Within DFT-LDA, the Bi_Cd defect (site 2 of 3) in Cd3Zn3S4Se2 (P3m1) (1-in-9 replacement) (remark: doubtful: it includes the strain energy of another functional's geometry) is found to have a substitution energy of 2.22 eV.
The Ni_Sn defect in cubic strontium tin oxide (1-in-8 replacement) was studied in GGA-PBE, where its substitution energy equals 3.72 eV.
The Ga_Si defect in YScSi2O7 (C2) (1-in-6 replacement) was studied in GGA-PBE, where its substitution energy equals 5.52 eV.
Within MACE-MPA-0 (machine-learned potential), the Ru_Co defect in cobalt triphosphide skutterudite (1-in-8 replacement) is found to have a substitution energy of 0.15 eV.
The Co_Pd defect (site 1 of 2) in Pd3Ni4Ge4Si (Fmm2) (1-in-6 replacement) was studied in MACE-MPA-0 (machine-learned potential), where its substitution energy equals 0.97 eV.
Within PET-OMat-S (machine-learned potential), the Cu_Ni defect in rammelsbergite (nickel diarsenide) (Pnnm) (1-in-8 replacement) is found to have a substitution energy of 1.13 eV.
Within GGA-PBE, the Zn_Au defect (site 2 of 2) in potassium chloroaurate (KAuCl4) (P21/c) (1-in-4 replacement) is found to have a substitution energy of -0.63 eV.
Within GGA-PBE, the S_N defect (site 1 of 2) in Sc5N4P (R-3m) (1-in-16 replacement) is found to have a substitution energy of 1.02 eV.
The Fe_Ni defect in NiZnAl4 (I422) (1-in-4 replacement) was studied in r²SCAN (remark: doubtful: it includes the strain energy of another functional's geometry), where its substitution energy equals 1.10 eV.
Te substituting for P in Ir2P (Fm-3m) (1 in 8) was studied in GGA-PBE, where its substitution energy equals 2.92 eV.
The Br_Se defect in Sn2SSe (R-3m) (1-in-7 replacement) was studied in SevenNet-0 (machine-learned potential), where its substitution energy equals -0.45 eV.
Within GGA-PBE, Nb substituting for Ta in TiTaAl4 (Amm2) (1 in 6) is found to have a substitution energy of -0.35 eV.
The F_N defect (site 1 of 3) in Ti6CN5 (P-1) (1-in-10 replacement) was studied in r2SCAN+SOC (remark: doubtful: it includes the strain energy of another functional's geometry), where its substitution energy equals -0.22 eV.
Within GGA-PBEsol, the Cr_Mn defect in MnPd2 (Pnma) (1-in-8 replacement) is found to have a substitution energy of 0.56 eV.
Ge substituting for B in AlBSb2 (P-4m2) (1 in 8) was studied in SevenNet-0 (machine-learned potential), where its substitution energy equals -0.69 eV.
Within PET-OMat-S (machine-learned potential), the As_Se defect (site 2 of 2) in SnGe4Se2Te3 (Cm) (1-in-6 replacement) is found to have a substitution energy of 0.74 eV.
The Zr_Hf defect (site 1 of 2) in Hf3Si3P8 (Imm2) (1-in-6 replacement) was studied in DFT-LDA, where its substitution energy equals -0.05 eV.
P substituting for Si (next to 4 Si) in SnSi7 (P-43m) (1 in 28) was studied in GGA-PBE, where its substitution energy equals 0.38 eV.
Within r2SCAN+D3(BJ)-ATM, Sn substituting for V in sulvanite Cu3VS4 (P-43m) (1 in 4) is found to have a substitution energy of 4.77 eV.
Within MACE-MPA-0 (machine-learned potential), the S_O defect (next to 6 Mg) in Mg3ZnO4 (Pm-3m) (1-in-16 replacement) is found to have a substitution energy of 4.97 eV.
The I_Se defect (site 3 of 3) in Mo2SSe3 (P3m1) (1-in-12 replacement) was studied in PET-OMat-S+D3(BJ) (machine-learned potential), where its substitution energy equals 0.97 eV.
Se substituting for S (site 2 of 5) in Cd2HgZn2S5 (Cm) (1 in 15) was studied in PET-OMat-S (machine-learned potential), where its substitution energy equals 0.03 eV.
The Ga_Ge defect in Cd3GeS4 (R3m) (1-in-4 replacement) was studied in GGA-PBE (remark: doubtful: it includes the strain energy of another functional's geometry), where its substitution energy equals -0.19 eV.
Within MACE-MPA-0 (machine-learned potential), the In_Pb defect (site 1 of 2) in Pb4SnSe5 (C2/m) (1-in-12 replacement) is found to have a substitution energy of 0.35 eV.